Sn diffusion along the bcc Mo Σ3[1-10](112) STGB by DFT (r2SCAN) (remark: this method missed its lab check) → ΔE$_{seg}$ (reference: most stable solute site in bulk Mo, negative = segregation favored) -0.26 eV